Calculated properties

monoclinic hafnium(IV) oxide [P2₁/c, #14], Ca_Hf-S_O, most stable geometry for each charge state | DD-r²SCAN (remark: not checked against measurements) | P_min (q = -2, E_F at VBM), lowest principal value of the elastic dipole tensor P_ij (P > 0 for expansion) 4.7 eV | second-largest principal value of the elastic dipole tensor P_ij at q = -2 with the Fermi level at the valence band edge (positive sign for expansion) 21.8 eV | largest principal elastic dipole component, q = -2, Fermi level referenced to and set at the VBM (positive sign for lattice dilation) 34.3 eV